Simulation summary

When CdSnGe₂O₆ (001) (space group C2/c, no. 15) (d_slab = 7.9 Å) is calculated with HISS (remark: doubtful: it includes the strain energy of another functional's geometry), the E_surf is 0.94 J m-2.
We ran HSE06 hybrid DFT on Zr₂B (112̄0) (space group R3m, no. 160) (d_slab = 6.3 Å) (remark: doubtful: it includes the strain energy of another functional's geometry) and found that its E_surf is 2.19 J m-2.
When CaPdAgSi₂ (100) (space group I4̄m2, no. 119) (d_slab = 4.2 Å) is calculated with HSEsol (remark: doubtful: it includes the strain energy of another functional's geometry), the E_surf is 1.10 J m-2.
We ran BLYP on HfZrNb₂Sn₂ (100) (space group I4mm, no. 107) (d_slab = 4.0 Å) (remark: doubtful: it includes the strain energy of another functional's geometry) and found that its E_surf is 1.36 J m-2.